Calculated properties

ωB97M-V//ωB97X-D3(BJ) gives gaseous ZrMeCl2 (name: dichloro(methyl)zirconium) (remark: a ground state's spin is unsure) a change in the anion's energy on relaxing from the neutral's geometry of -0.07 eV.
PBEsol gives monoclinic (P21/c) ZrO2 with Ce on 9.38% of the cation sites (stress-free, one quasi-random Zr29Ce3O64 cell) a mean static permittivity (at fixed strain) of 21.9, a lowest principal static permittivity (at fixed strain) of 18.4, a middle principal static permittivity (at fixed strain) of 22.5 and a highest principal static permittivity (at fixed strain) of 24.6.
HSE06-D3(BJ)//r2SCAN+rVV10 predicts that the etch step (*N)2(*NH)Si(SH) + HF(g) + H2O(g) → (*N)2(*NH)SiF + H2O(g) + H2S(g) (HF replacing SH, with H2O as the proton's relay) on β-Si3N4(0001) with 6.0 NH2 and 6.0 NH per nm² (1.50 nm² cell) (remark: r2SCAN+rVV10 missed its lab check on barriers; a barrierless path may exist; a higher saddle may lie on the way) has a transition-state energy (relative to the separated reactants) of 0.76 eV and a reverse barrier (from the adsorbed products) of 2.13 eV.
ωB97M-V/SMD//B3LYP-D4 gives the oxidation of the Ge–Si bond in Ge(SiH3)(OH)2-SiH3 (a cluster model of SiGe) by aqueous H2O2 in the presence of F⁻ (3 further explicit waters, etchant at 1 mol/L, its parts already together, multistep oxidation) (remark: this method missed its lab check) a Gibbs energy of the fourth transition state relative to the separated reactants (Ge-O forms, O-O breaks and 2 H transfers, 25 °C) of 69.2 kJ/mol and a Gibbs energy of the product complex relative to the separated reactants (25 °C) of -453.3 kJ/mol.